Calculated properties

Ca/Si co-substituted AlN in the layered hexagonal phase, kept flat, with cation-site fractions of 16.7% and 16.7%, respectively, zero stress, one Al32Ca8Si8N48 special quasirandom structure (SQS)
functional: r2SCAN+rVV10
remark: not checked against measurements
lattice parameter a: 3.367 angstrom
c-axis lattice constant: 4.288 angstrom

polar orthorhombic (space group No. 29) Hf0.5Zr0.5O2 co-substituted with La (6.25% of cation sites) and Ga (6.25% of cation sites) plus compensating O-site vacancies (3.12% of O sites), zero stress, one Hf14Zr14La2Ga2O62 special quasirandom structure (SQS)
functional: r2SCAN+rVV10
remark: not checked against measurements
lattice parameter a: 5.261 angstrom
b-axis lattice constant: 5.041 angstrom
c-axis lattice constant: 5.111 angstrom

wurtzite AlN with Y on 8.33% of the cation sites, (0001) film at +2% biaxial strain, one quasi-random Al44Y4N48 cell
functional: r2SCAN meta-GGA
remark: not checked against measurements
lattice parameter a: 3.234 angstrom
c-axis lattice constant: 4.957 angstrom

polar orthorhombic (Pca21) HfO2 with Ti on 18.8% of the cation sites, zero stress, one Hf26Ti6O64 special quasirandom structure (SQS)
functional: DFT (PBEsol)
remark: not checked against measurements
lattice parameter a: 5.203 angstrom
b-axis lattice constant: 4.959 angstrom
c-axis lattice constant: 5.000 angstrom

zinc blende GaN with Mg on 25% of the cation sites and Ti on 25% of the cation sites, stress-free, one quasi-random Ga24Mg12Ti12N48 cell
functional: DFT-LDA
remark: not checked against measurements
lattice parameter a: 4.526 angstrom

(Mg, Ti)-codoped w-AlN with Mg on 4.17% and Ti on 4.17% of cation sites, zero stress, one Al44Mg2Ti2N48 special quasirandom structure (SQS)
functional: r2SCAN+rVV10
remark: not checked against measurements
lattice parameter a: 3.124 angstrom
c-axis lattice constant: 4.980 angstrom

layered hexagonal Ga0.75Sc0.25N doped with 16.7 cat% Gd, held flat, zero stress, one Ga28Sc12Gd8N48 special quasirandom structure (SQS)
functional: DFT-LDA
remark: not checked against measurements
lattice parameter a: 3.507 angstrom
c-axis lattice constant: 4.614 angstrom

layered hexagonal (held flat) AlN with Mg on 12.5% of the cation sites and Si on 12.5% of the cation sites, stress-free, one quasi-random Al36Mg6Si6N48 cell
functional: DFT (PBEsol)
remark: not checked against measurements
lattice parameter a: 3.314 angstrom
c-axis lattice constant: 4.143 angstrom